Computed values

| Crystal | System | Functional | Result |
|---|---|---|---|
| zincblende BN | interstitial Be (Be_i) diffusion, q=+2 | HSE06 hybrid DFT | migration barrier (in all three dimensions) 1.94 eV |
| r-TiAl2 | - | r2SCAN meta-GGA | theoretical band gap 0.00 eV |